DFT results

compound; space group; system; functional; remark; result
Ca5Mg; P-6m2; Ag substituting for Mg, 1 in 4; HSE; -; density of states within about 0.4 eV of the Fermi level 0.872 states/eV per atom
La7Bi3N2; I4/mmm; neutral point defect Bi_La (site 1 of 3), 24 atoms per supercell; HSE; -; density of states within about 0.4 eV of the Fermi level 0.560 states/eV per atom
IrB3; P6_3/mmc; -; GGA-PBEsol; -; density of states within about 0.4 eV of the Fermi level 0.410 states/eV per atom
TiCoSi; P-62m; point defect Au_Si (next to 6 Co and 3 Ti), with 16.7% gold; HSE12s; doubtful: the average over energy may be far from the value at the Fermi level itself, and can even change the other way; density of states within about 0.4 eV of the Fermi level 0.386 states/eV per atom
SrCaNi4Sn2; P-6m2; point defect In_Sn, site fraction 1/8; BEEF-vdW; -; density of states within about 0.4 eV of the Fermi level 0.661 states/eV per atom
CoAuIn; Imma; -; r²SCAN; -; "density of states within about 0.4 eV of the Fermi level 0.535 states/eV per atom; spin polarisation near the Fermi level -39.02 %; largest spin moment on one atom 1.652 μB"
Nb7C3N4; P-6m2; point defect P_N (site 2 of 2), with 25% phosphorus; HSE; -; density of states within about 0.4 eV of the Fermi level 0.379 states/eV per atom
Fe5CoNi2; P2/m; far pair; HSEsol; -; "density of states within about 0.4 eV of the Fermi level 0.302 states/eV per atom; spin polarisation near the Fermi level -29.89 %; net spin moment of the cell 36.68 μB; largest spin moment on one atom 3.152 μB"
V6WGe; Pm-3; neutral point defect Va_W, 32 atoms per supercell; AM05; -; density of states within about 0.4 eV of the Fermi level 1.069 states/eV per atom
Np4As3P; Im-3m; -; r²SCAN; -; "density of states within about 0.4 eV of the Fermi level 0.938 states/eV per atom; spin polarisation near the Fermi level 91.09 %; largest spin moment on one atom 3.738 μB"
Zr5CSb3; P6_3/mcm; neutral point defect O_i, 36 atoms per supercell; r²SCAN; -; density of states within about 0.4 eV of the Fermi level 0.479 states/eV per atom
L12 Ni3Ge; Pm-3m; -; HSE; -; density of states within about 0.4 eV of the Fermi level 0.443 states/eV per atom
CoIn3; P4_2/mnm; -; r²SCAN; doubtful: the average over energy may be far from the value at the Fermi level itself, and can even change the other way; density of states within about 0.4 eV of the Fermi level 0.412 states/eV per atom
La4GaSn3; Pmm2; Pb substituting for Sn (site 2 of 3), 1 in 12; HSE; -; density of states within about 0.4 eV of the Fermi level 0.657 states/eV per atom
LaY2AlC; P4/mmm; -; HSE12s; -; density of states within about 0.4 eV of the Fermi level 0.347 states/eV per atom
Y3Rh2AuZn3; P31m; neutral point defect Va_Rh, 27 atoms per supercell; WC; -; density of states within about 0.4 eV of the Fermi level 0.633 states/eV per atom